DFT results

compound; space group; system; method; result
CoAgCu2Al6; P3m1; Pt substituting for Cu (next to 3 Ag and 8 Al), 1 in 6; PBEsol; electronic DOS in a window of about ±0.4 eV centered on the Fermi energy 0.217 states/eV per atom
ordered HfS₀.₅Se₀.₅Te; No. 8; neutral sulfur-site vacancy (V_S) (site 1 of 2), 24 atoms per supercell; r2SCAN+D3(BJ)-ATM; electronic DOS in a window of about ±0.4 eV centered on the Fermi energy 0.336 states/eV per atom
PtSSe; -; arsenic replacing sulfur (As_S) in a sheet, dopant: As, 8.33%; GFN1-xTB (tight binding); electronic DOS in a window of about ±0.4 eV centered on the Fermi energy 0.176 states/eV per atom
tetragonal Mn2As; P4/nmm; Ge substituting for As, 1 in 8; r2SCAN; "electronic DOS in a window of about ±0.4 eV centered on the Fermi energy 0.581 states/eV per atom; spin polarisation near the Fermi level -10.18 %; total magnetic moment per cell 58.41 Bohr magnetons; largest local magnetic moment (spin contribution) 3.958 Bohr magnetons"
Cr₂VO₄; No. 227; -; PBE; "electronic DOS in a window of about ±0.4 eV centered on the Fermi energy 0.445 states/eV per atom; spin polarisation near the Fermi level 62.19 %; largest local magnetic moment (spin contribution) 3.041 Bohr magnetons"
ordered Ta₀.₅Nb₁.₅CN; No. 6; boron replacing carbon (B_C) (next to 4 Nb and 2 Ta), dopant: B, 12.5%; PBE; electronic DOS in a window of about ±0.4 eV centered on the Fermi energy 0.524 states/eV per atom
HfTi₂TaNb₂N₆; No. 25; -; r2SCAN; "electronic DOS in a window of about ±0.4 eV centered on the Fermi energy 0.377 states/eV per atom; HfTi₂Nb₃N₆–HfTi₂Ta₃N₆ mixing energy (Pmm2 endmembers as reference) 5.532 meV atom⁻¹"
VMoB₄; No. 47; neutral vanadium-site vacancy (v_V), 24 atoms per supercell; PBEsol; electronic DOS in a window of about ±0.4 eV centered on the Fermi energy 0.358 states/eV per atom
Na6GeSe; P-6m2; -; r2SCAN; electronic DOS in a window of about ±0.4 eV centered on the Fermi energy 0.234 states/eV per atom
TiMo₇N₈; No. 156; -; r2SCAN; electronic DOS in a window of about ±0.4 eV centered on the Fermi energy 0.438 states/eV per atom
MoSi; No. 198; bismuth replacing silicon (Bi_Si), dopant: Bi, 25%; r2SCAN; electronic DOS in a window of about ±0.4 eV centered on the Fermi energy 0.556 states/eV per atom
Ba2MgInGe2; Pmm2; -; r2SCAN; electronic DOS in a window of about ±0.4 eV centered on the Fermi energy 0.412 states/eV per atom
HfTiTe3Se; -; sheet; LDA; electronic DOS in a window of about ±0.4 eV centered on the Fermi energy 0.362 states/eV per atom
LiIrGa2; Fm-3m; Sn substituting for Ga, 1 in 16; SCAN; electronic DOS in a window of about ±0.4 eV centered on the Fermi energy 0.365 states/eV per atom
HfTa₄C₅; No. 12; neutral carbon-site vacancy (V_C) (next to 6 Ta), 30 atoms per supercell; PBE; electronic DOS in a window of about ±0.4 eV centered on the Fermi energy 0.292 states/eV per atom
CsTlBr₃; No. 221; -; PBE; electronic DOS in a window of about ±0.4 eV centered on the Fermi energy 0.210 states/eV per atom